Computed values

gaseous Ga(iPr) (name: isopropylgallium) was studied in ωB97M-V without VV10//ωB97X-D3(BJ) (remark: not checked against measurements), where its static electronic polarizability (αxx + αyy + αzz)/3 equals 11.8 Å^3.